Computed values

The Mg–Mg complex (Mg(Al)–Mg(Al)) in wurtzite aluminum nitride (P6₃mc) (charge +1, spin 3/2, about C1 symmetry, nucleus: Al with 4 N at 1.86 to 1.91 Å, 3.74 Å from the atom with the most spin) was studied in DD-PBE0 on HSE06 geometries (remark: the isotropic part lacks core polarization), where its isotropic ²⁷Al hyperfine coupling a equals -10.6 MHz and its axial ²⁷Al hyperfine coupling b (A∥ = a + 2b) equals 0.63 MHz.

Within hybrid DFT (HSE06), the F–H complex (F(O)–Hᵢ) in θ-alumina (charge -1, spin 1/2, on the O site with 3 Al at a mean 1.83 Å, about C1 symmetry, nucleus: Al with 6 O at 1.79 to 2.03 Å, 3.24 Å from the atom with the most spin) (remark: this charge is never the stable one; the isotropic part lacks core polarization) is found to have an isotropic ²⁷Al hyperfine coupling a of 71.4 MHz and an axial ²⁷Al hyperfine coupling b (A∥ = a + 2b) of 2.65 MHz.